Calculated properties

Calculations on an isolated Pt adatom on Ta(110) with r²SCAN+rVV10 yield a distance to the nearest Ta atom (at its lowest site) of 2.53 Å, a height above the clean surface's outermost atom (at its lowest site) of 1.84 Å, a Bader charge (at its lowest site) of -1.06 e and a magnitude of its Hirshfeld spin moment (at its lowest site) of 0.00 μB.